Formula & Symmetry & Method & Remark & Energy relative to the composition-weighted average of BiAsSe₂Te and BiAsSe₂S in their R3̄m forms [meV/atom] \\
\hline
Bi₄As₄Se₈Te₃S & Pm & SCAN0 & doubtful: it includes the strain energy of another functional's geometry & -4.481 \\
Bi₄As₄Se₈TeS₃ & Pm & MS0 & doubtful: it includes the strain energy of another functional's geometry & 6.925 \\
Bi₂As₂Se₄TeS & P2/m & DFT (LDA) & doubtful: it includes the strain energy of another functional's geometry & 18.78 \\